Simulation summary

With r2SCAN, we obtain for CeY2Cu2Al7 [R-3m] a nearest neighbours (Cu–Al) of 2.54 Å, a nearest neighbours (Al–Al) of 2.71 Å, a nearest neighbours (Ce–Cu) of 3.18 Å and a nearest neighbours (Y–Al) of 3.19 Å.
With r2SCAN+U, we obtain for orthorhombic NH4FeMo2O8 [Pnma] a nearest neighbours (N–H) of 1.02 Å, a nearest neighbours (Mo–O) of 1.71 Å and a nearest neighbours (Fe–O) of 1.99 Å.